Substitutional Al on the Ni site in HfNi2Si2 (I4/mmm) (1-in-10 replacement) was studied in r2SCAN-L, where its density of electronic states g(E) within roughly 0.4 eV on either side of the Fermi level equals 0.433 states/eV per atom.
Within HSE06, the (100) surface of PdTl2Br2Cl4 (I4/mmm) (6.9 Å film) is found to have a calculated band gap of 1.92 eV.
Within HSE06, a neutral Te antisite on the Se site (site 3 of 3) in Pb7S3Se3Te (P1) (calculated in a cell of 28 atoms) is found to have a mean outward relaxation of the nearest neighbours around the defect of 0.093 Å and a maximum host-atom displacement Δr_max of 0.100 Å.
the Hf4Ru5Sn (110) surface (P4/mmm) (film thickness 9.1 Å) was studied in HSE06, where its WF equals 4.45 eV.